Calculated properties

interstitial H near the interface of SiO2 on relaxed Si0.75Ge0.25(001) (z = 5.8 Å into a-SiO$_{2}$ (z = 0 at interface 2), nearest bonded atoms 1 O at q = +1 and 1 Si at q = -1) was studied in HSE (remark: one site in one model; shallow levels aren't counted; its depth differs with its charge), where its stable charge state q at E$_{F}$ = E$_{V}$ (Si$_{0.75}$Ge$_{0.25}$) equals 1 e and its q (E$_{F}$ at Si$_{0.75}$Ge$_{0.25}$ CBM) equals -1 e.